Calculated properties

Si2GeO6 (C2, monoclinic) | HSE06 | SiO2–GeO2 mixing energy (P3221 endmembers as reference): 8.179 meV/atom